Computed values

When Ti(PO4)F (space group C2/c) is calculated with r²SCAN, the elastic shear modulus is 55.4 GPa, the elastic modulus is 133 GPa, the Poisson's ratio σ is 0.20, the density ρ is 3.21 g/cc, the bulk modulus of elasticity is 52.1 GPa and the universal anisotropy is 3.4.
We ran HSE06 on BaAl$_4$Sb$_2$O$_{12}$ (space group I4/m, #87) and found that its computed E$_g$ is 5.46 eV.
We ran r²SCAN+rVV10 on C$_{18}$H$_{48}$Ge$_5$ (space group R3, #146) and found that its m*$_{DOS}$ (electrons) is 0.91 m₀, its effective density of states at the conduction band edge at 300 K is 2.2e+19 cm^-3, its E$_{CB2}$ − E$_{CB1}$ is 0.57 eV, its hole effective mass is 13 m₀, its density of states effective mass of holes is 8.8 m₀ and its 300 K effective density of valence-band states N$_V$ is 6.6e+20 cm^-3.
We ran r²SCAN+rVV10 on Ge$_5$Te$_6$ (space group R$\bar{3}$m, #166) and found that its product of resistivity and electron mean free path along the least favourable axis is 33.9 ×10⁻¹⁶ Ω m².
We ran r²SCAN+rVV10 on FrCuPaS$_3$ (space group Cmcm, #63) and found that its effective electron mass in the a direction is 3.8 m₀, its conduction-band effective mass along c is 9.8 m₀ and its b-axis electron effective mass is 27 m₀.
When HfNbZn$_2$ (space group P4/mmm, #123) is calculated with r²SCAN (remark: metallic, and in good metals electrons carry most of the heat), the bulk modulus divided by modulus of rigidity is 2.17, the longitudinal acoustic velocity is 4.67 km s⁻¹, the S-wave velocity V$_S$ is 2.49 km s⁻¹, the Debye velocity is 2.79 km s⁻¹, the Debye temperature (Θ$_D$) is 324 K and the minimum phonon thermal conductivity is 0.82 W/(m·K).
When TiGaAl2 (space group P4/mmm) is calculated with r²SCAN, the unscreened Drude plasma energy is 6.03 eV, the lowest-energy plasmon is 16.31 eV, the solar-weighted absorptance of an optically thick sample is 42 %, the luminous transmittance of a 10 nm thick film is 24 %, the spectral width of the hyperbolic regime is 0.00 eV and the mean imaginary dielectric constant ε₂ due to interband transitions at wavelengths of 800 to 2500 nm is 23.
We ran r²SCAN on YNiGa$_3$Ge (space group I4mm, #107) and found that its unscreened Drude plasma energy is 4.50 eV, its lowest unscreened intraband plasma energy over electric-field directions is 2.96 eV, its lowest-energy plasmon is 15.14 eV, its solar-weighted absorptance of an optically thick sample is 37 %, its luminous transmittance of a 10 nm thick film is 15 % and its spectral width of the hyperbolic regime is 0.00 eV.
When La2PtZn (space group P21/m) is calculated with r²SCAN, the unscreened Drude plasma energy is 3.36 eV, the lowest unscreened intraband plasma energy over electric-field directions is 3.19 eV, the lowest-energy plasmon is 12.01 eV, the localised surface plasmon Q factor (−ε$_1$/ε$_2$) for 633 nm light is 0.73, the solar-weighted absorptance of an optically thick sample is 38 % and the luminous transmittance of a 10 nm thick film is 41 %.
We ran r²SCAN+rVV10 on Sr$_3$ZnAl (space group Cmcm, #63) and found that its CIELAB lightness is 79, its a* is 8, its b* (CIELAB color) is -1 and its C* (CIELAB color) is 8.
We ran r²SCAN on Ti2GaAl6 (space group C2/m) and found that its formation energy per atom is -0.30 eV per atom.
We ran r²SCAN on Fe$_2$RhPt$_5$ (space group Pbam, #55) and found that its unsigned on-site spin magnetic moment (Fe, w/ SOC) is 3.54 μ_B, its unsigned on-site spin magnetic moment (Rh, w/ SOC) is 0.85 μ_B, its unsigned on-site spin magnetic moment (Pt, w/ SOC) is 0.41 μ_B and its net spin magnetic moment including spin–orbit interaction is 9.67 μB per formula unit.
We ran r²SCAN on SnNbSe$_2$ (space group P6$_3$/mmc, #194) (remark: metallic, and in good metals electrons carry most of the heat) and found that its bulk modulus divided by modulus of rigidity is 2.36, its longitudinal acoustic velocity is 3.99 km s⁻¹, its S-wave velocity V$_S$ is 2.07 km s⁻¹, its Debye velocity is 2.32 km s⁻¹, its Debye temperature (Θ$_D$) is 241 K and its minimum phonon thermal conductivity is 0.55 W/(m·K).
When Ta$_3$FeRu$_2$ (space group Cmmm, #65) is calculated with r²SCAN, the Fermi-level DOS projected onto Ta 5d orbitals (per eV per Ta atom) is 0.42, the Fermi-level DOS projected onto Fe 3d orbitals (per eV per Fe atom) is 0.24 and the Fermi-level DOS projected onto Ru 4d orbitals (per eV per Ru atom) is 0.33.
We ran r²SCAN on YbTa$_2$B$_6$ (space group P6/mmm, #191) and found that its occupation n_5d per Yb atom is 2.0, its Yb 5d-band center vs. E$_F$ (occupied states) is -4.20 eV, its occupation n_4f per Yb atom is 13.5, its Yb 4f-band center vs. E$_F$ (occupied states) is -0.43 eV, its occupation n_5d per Ta atom is 3.9 and its Ta 5d-band center vs. E$_F$ (occupied states) is -4.69 eV.
When Sr$_2$Ta$_2$O$_7$ (space group Cmc2$_1$, #36) is calculated with r²SCAN shifted to the HSE06 gap, the index of refraction for a-polarized light (589 nm) is 2.02, the n$_b$(589 nm) is 2.01 and the n$_c$(589 nm) is 2.06.
We ran r²SCAN on ordered Hf$_{0.5}$Zr$_{0.5}$O$_2$ (space group P4/nbm, #125) and found that its energy separation between the two highest valence bands is 0.00 eV.
When Y$_6$SnS$_4$ (space group Cmcm, #63) is calculated with r²SCAN, the formation energy per atom is -1.85 eV per atom.
We ran r²SCAN on Sc2CuAu3 (space group P4mm) and found that its distance between the nearest copper and gold atoms is 2.76 angstrom, its distance between the nearest scandium and gold atoms is 2.76 angstrom and its distance between the nearest scandium and copper atoms is 2.82 angstrom.
We ran r²SCAN on ordered Ta$_{1.5}$Nb$_{0.5}$GaB (space group P3m1, #156) and found that its avg. Bader charge (Ta) is 1.25 e, its avg. Bader charge (Nb) is 1.17 e, its avg. Bader charge (Ga) is -0.71 e and its avg. Bader charge (B) is -1.76 e.
We ran r²SCAN on TiVCrMn (space group P4mm, #99) and found that its formation energy per atom is -0.06 eV per atom.
When Li2BaSnTe4 (space group I-42m) is calculated with r²SCAN+rVV10, the ⟨V$_{Bader}$⟩(Li) is 4.5 Å^3, the ⟨V$_{Bader}$⟩(Ba) is 29.2 Å^3, the ⟨V$_{Bader}$⟩(Sn) is 23.6 Å^3 and the ⟨V$_{Bader}$⟩(Te) is 50.9 Å^3.
We ran r²SCAN on V$_6$Rh$_{12}$Zn (space group R$\bar{3}$, #148) and found that its 450 nm reflectance is 71 %, its 550 nm reflectance is 70 %, its 633 nm reflectance is 70 % and its 650 nm reflectance is 70 %.
We ran r²SCAN on FePd$_{12}$Bi$_3$ (space group P4/mmm, #123) and found that its Fe local moment is 3.59 μ_B.
When Rb$_3$Ca$_2$Br$_7$ (space group I4/mmm, #139) is calculated with r²SCAN+rVV10, the m$_e$* is 0.39 m₀.
When BiSe$_2$ (space group C2/m, #12) is calculated with r²SCAN+rVV10 shifted to the HSE06 gap, the static refractive index n(0) is 3.82, the clamped-ion dielectric permittivity ε(∞) is 14.6, the refractive index at a wavelength of 589 nm is 4.76, the long-wavelength Δn is 0.603, the Δn(589 nm) is 1.389 and the direct-transition absorption onset at α = 1 × 10⁴ cm⁻¹ is 1.30 eV.
When Ti$_4$Nb$_3$Pt$_2$ (space group P$\bar{3}$m1, #164) is calculated with r²SCAN, the avg. Bader charge (Ti) is 1.22 e, the avg. Bader charge (Nb) is -0.04 e and the avg. Bader charge (Pt) is -2.37 e.
We ran r²SCAN+rVV10 on Tl$_4$ThTe$_4$ (space group C2/m, #12) and found that its m$_e$* is 0.70 m₀.
We ran r²SCAN+rVV10 on ScSnTe$_3$ (space group P2$_1$/m, #11) and found that its product of resistivity and electron mean free path along the least favourable axis is 104 ×10⁻¹⁶ Ω m².
We ran r²SCAN on Ti$_2$RhIr (space group Fm$\bar{3}$m, #225) and found that its net magnetic moment μ is 0.00 μB/atom.
We ran r²SCAN on MgAgGa$_2$ (space group P4/mmm, #123) and found that its occupation n_4d per Ag atom is 9.8, its Ag 4d-band center vs. E$_F$ (occupied states) is -5.54 eV, its occupation n_4s per Ga atom is 1.4, its Ga 4s-band center vs. E$_F$ (occupied states) is -6.13 eV, its occupation n_4p per Ga atom is 2.5 and its Ga 4p-band center vs. E$_F$ (occupied states) is -3.61 eV.
We ran r²SCAN+U on Li2Ni3AsO8 (space group R-3) and found that its m$_e$* is 5.00 m₀.